Simulation summary

Crystal; Symmetry; Case; Method; Remark; Result
4H-silicon carbide; -; P–C defect pair (P(Si)–C(i)), 4H polytype, charge +1, spin 1, on the hexagonal site of Si, about Cs symmetry, nucleus: C with 1 C at 1.36 Å and 2 Si at 1.79 Å, part of the defect and with the most spin; PBEsol on HSE06 geometries; -; "isotropic ¹³C hyperfine coupling constant 14.0 MHz; ¹³C anisotropic hyperfine parameter b (A∥ = a + 2b) 23.8 MHz; integrated spin magnetization in the atom's Voronoi volume 0.635 electrons"
silicon (Si); -; Zn–C defect pair (Zn(Si)–C(i)), charge -1, spin 1/2, about C2v symmetry, nucleus: C with 2 Si at 1.79 to 1.80 Å and 1 Zn at 1.94 Å, part of the defect and with the most spin; r²SCAN on HSE06 geometries; "a lower, rearranged state exists; in a test radical the isotropic part was over 25% off the all-electron value"; "isotropic ¹³C hyperfine coupling constant 108 MHz; ¹³C anisotropic hyperfine parameter b (A∥ = a + 2b) 50.3 MHz"
carbon (C); Fd-3m; B–vacancy defect pair (B(C)–V(C)), charge 0, spin 1/2, about Cs symmetry, nucleus: C with 4 C at 1.53 to 1.55 Å, 2.43 Å from the atom with the most spin, mean of 2 alike; PBEsol on HSE06 geometries; may be spin-contaminated; "isotropic ¹³C hyperfine coupling constant 21.2 MHz; ¹³C anisotropic hyperfine parameter b (A∥ = a + 2b) 3.66 MHz; integrated spin magnetization in the atom's Voronoi volume 0.028 electrons"
α-quartz silica; P3_221; C–C defect pair (C(O)–C(Si)), charge -1, spin 1/2, about C1 symmetry, nucleus: C with 1 C at 1.50 Å and 2 Si at 1.85 to 2.08 Å, part of the defect and with the most spin; r²SCAN on HSE06 geometries; "this charge is never the stable one; in a test radical the isotropic part was over 25% off the all-electron value"; "isotropic ¹³C hyperfine coupling constant 157 MHz; ¹³C anisotropic hyperfine parameter b (A∥ = a + 2b) 73.3 MHz"